1. PdSBr [C2/m], +3% biaxial strain in the (001) plane, other dimensions held: r²SCAN+rVV10 strain energy per atom 11.28 meV per atom, avg. in-plane stress (+ = tension) 2.466 GPa
2. ZrVS3Se [Pm], -1.5% uniaxial strain along [010]: rVV10 atomic volume 21 Å3/atom